DFT results

surface reaction CHCHCHCC(ads) + O(ads) → CCHCHCC(ads) + OH(ads) on Mo(111); harmonic transition-state theory on RPBE//rev-vdW-DF2; log10 of the forward reaction rate per site in s⁻¹ at unit coverages and 200 °C 6.2; log10 of the forward reaction rate per site in s⁻¹ at unit coverages and 300 °C 7.4; log10 of the forward reaction rate per site in s⁻¹ at unit coverages and 400 °C 8.3; log10 of the reverse reaction rate per site in s⁻¹ at unit coverages and 300 °C 10.8
In-Zn-O in the amorphous phase (In:Zn at. ratio 1:3), O atom (bonded to 2 In and 2 Zn; 3.18 Å from the defect) at an O vacancy holding one H (charge +1; as H on metal; the missing O was bonded to 2 In and 2 Zn; nearest metals Zn at 1.8 Å, In at 2.2 Å, In at 2.4 Å, Zn at 2.6 Å and Zn at 3.0 Å); HSE06 on r²SCAN geometries (remark: such values missed their lab check; a learned potential made the glass; the sign means little, as η is near 1); ¹⁷O quadrupole coupling constant (C_Q) -3.28 MHz
4H-carborundum, native C interstitial (Cᵢ), overall spin moment 1 μB when the defect charge is -1, 0 μB when it is -2; HSE06 (remark: such energies were too low in their lab check); vertical optical ionization energy, electron to the conduction band, initial charge state -2 0.85 eV; vertical optical emission energy, defect to valence band, charge -2 before capture 2.29 eV
V-doped polar orthorhombic (Pca2_1) ZrO₂ with V on 12.5% of the cation sites and compensating vacancies on 3.12% of the cation sites, fully relaxed at zero stress, one Zr₂₇V₄O₆₄ special quasirandom structure, uniform switching path that exchanges the polar and spacer layers; PBEsol (remark: not checked against measurements); polarization reversal barrier 51.2 meV per formula unit; energy difference between the reversed and initial states at fixed dopant positions 21.6 meV per formula unit; switched charge density along c divided by two (Ps) 44.4 μC/cm2
amorphous In-Ga-Zn-O (In:Ga:Zn = 1:1:2), O atom (bonded to 1 Ga and 2 Zn; to 1 In, 1 Ga and 2 Zn without the defect; 3.27 Å from the defect) at an O vacancy (charge +2; the missing O was bonded to 1 In, 1 Ga and 2 Zn; nearest metals Zn at 2.4 Å, In at 2.4 Å, Zn at 2.6 Å, Ga at 2.8 Å and Ga at 3.6 Å); LAK on r²SCAN geometries (remark: such values missed their lab check; a learned potential made the glass; includes a lasting rearrangement of the glass; the sign means little, as η is near 1); ¹⁷O quadrupole coupling constant (C_Q) 4.21 MHz
rock-salt ZrN Σ3 (11-1)/(-1-15)[1-10] asymmetric tilt grain boundary; PBEsol (remark: not checked against measurements; a lower structure may exist); separation energy 2.84 J/m^2
water molecule taken up intact or as two OH groups by a loosely packed amorphous InGaZnO₄ network of density 5.53 g/cm³, at a site beside a void where it rests at charge 0 as two hydroxyls, with O bonded to Ga at 1.97 Å, In at 2.15 Å, and O bonded to Ga at 1.93 Å, In at 2.16 Å, Fermi level at the conduction band minimum, against water vapour; DD-PBE0 (remark: a learned potential made the glass; not checked against measurements, and a related check on crystals missed; without dispersion; one site in one model); energy of formation for charge state 0 -0.68 eV
gaseous Rh(Me-amd)(cod), name: (1,5-cyclooctadiene)(N,N'-dimethylacetamidinato)rhodium; PBE0-D3(BJ)//ωB97X-D3(BJ) (remark: not checked against measurements; the ion is at best metastable); adiabatic electron affinity Eea -0.30 eV; anion vertical electron detachment energy (VEDE) 0.56 eV
RhCp(CO) adsorbed on Al/Rh-terminated RhAl(110); RPBE//rev-vdW-DF2 (remark: the same calculation in rev-vdW-DF2 missed its lab check); formation energy referenced to solid Rh and gas-phase CH₄, H₂O and H₂ 7.55 eV
Ni (space group Fm-3m), adsorbed atomic O on the (111) surface, unreconstructed, with the A step (close-packed, with a square microfacet), on the vicinal (557) surface with terraces 12.0 Å wide, one O per 7.3 Å of step, with O at the step, in an hcp hollow, bonded to 2 Ni of the step's edge and 1 Ni of the terrace; RPBE on rescaled PBEsol geometries; local magnetic moment on O 0.2 Bohr magnetons
unsupported (-101) nanosheet comprising 8 cationic layers of m-HfO₂ (P21/c), with 1 NH in place of 1 O per face in a 35 Å² surface unit cell; r²SCAN+rVV10 (remark: not checked against measurements; sensitive to the arrangement of H; the k-mesh can miss a band edge); mean IE of the two faces 5.64 eV; mean of the top- and bottom-surface EAs 1.75 eV; calculated electronic band gap (counting any surface states) 3.89 eV
Sc adatom on the Si-terminated ScSi(110) surface (CrB structure), most stable termination, unreconstructed; RPBE (remark: not checked against measurements; uses lower magnetic states in which it wasn't relaxed; this ideal face wouldn't be stable in equilibrium); effective formation energy E_f,eff at T = 300 °C, referenced to the stoichiometric bulk 0.02 eV